First-principles data

With PET-MAD-S 1.6 (machine-learned potential), we obtain for the monoclinic ordered Sc0.6In0.4N (100) surface (space group C2/m, #12) (slab thickness = 14.0 Å) a specific surface energy of 3.1 J/m².
With PET-OMat-S (machine-learned potential), we obtain for the trigonal YSc2N3 (10-10) surface (space group P-3m1, #164) (slab thickness = 5.7 Å) a specific surface energy of 2.7 J/m².
With PET-OMAD-S (machine-learned potential), we obtain for the monoclinic ordered Hf0.5Zr0.5O2 (100) surface (space group P21, #4) (slab thickness = 5.0 Å) a specific surface energy of 1.7 J/m².
With SevenNet-l3i5 (machine-learned potential), we obtain for the (100) surface of Sn7S2Se5 (space group C2/m) (8.4 Å film) a specific surface energy of 0.2 J/m².
With DFT (r2SCAN), we obtain for the omega-titanium (0001) surface (slab thickness = 12.1 Å) a specific surface energy of 2.0 J/m². When Ti (P63/mmc) is measured, the mean surface energy is 1.7 J/m².
Calculations on the (010) surface of HfMoAs4 (space group Cm) (6.7 Å film) with RPBE (remark: doubtful: it includes the strain energy of another functional's geometry) yield a specific surface energy of 1.3 J/m².
Calculations on the monoclinic Ga2S2Se (010) surface (space group Cc, #9) (slab thickness = 6.6 Å) with PET-MAD-S 1.6 (machine-learned potential) yield a specific surface energy of 0.4 J/m².
Calculations on the cubic zirconium nitride (001) surface (slab thickness = 9.2 Å) with DFT (PBE) yield a specific surface energy of 1.4 J/m².
With BLYP, we obtain for the orthorhombic disilicon carbide (010) surface (space group C2221, #20) (slab thickness = 3.7 Å) (remark: doubtful: it includes the strain energy of another functional's geometry) a specific surface energy of 0.5 J/m².
Calculations on the orthorhombic Ru2CoNi3Al6 (010) surface (space group Cmmm, #65) (slab thickness = 12.5 Å) with DFT (PBEsol) (remark: doubtful: it includes the strain energy of another functional's geometry) yield a specific surface energy of 2.2 J/m².
With vdW-DF-cx, we obtain for the orthorhombic TiGeSi (010) surface (space group Fdd2, #43) (slab thickness = 6.5 Å) (remark: doubtful: it includes the strain energy of another functional's geometry) a specific surface energy of 2.1 J/m².
With DFT-LDA, we obtain for the trigonal Au3Mg2 (0001) surface (space group P-3m1, #164) (slab thickness = 16.8 Å) (remark: doubtful: it includes the strain energy of another functional's geometry) a specific surface energy of 1.0 J/m².
With RPBE, we obtain for the rutile titanium dioxide (100) surface (slab thickness = 9.2 Å) (remark: doubtful: it includes the strain energy of another functional's geometry) a specific surface energy of 0.3 J/m². As measured, TiO2 (rutile, P42/mnm) has a mean surface energy of 2.2 J/m² (calorimetry).
With DFT (PBE), we obtain for the L12 Ni3Fe (111) surface (space group Pm-3m, #221) (slab thickness = 6.0 Å) (remark: doubtful: it includes the strain energy of another functional's geometry) a specific surface energy of 2.0 J/m².
With DFT (PBEsol), we obtain for the (001) surface plane of galena (lead sulfide) (slab thickness = 11.7 Å) a specific surface energy of 0.2 J/m².
Calculations on the α-quartz germanium dioxide (0001) surface (space group P3221, #154) (slab thickness = 7.6 Å) with DFT (PBEsol) yield a specific surface energy of 0.8 J/m².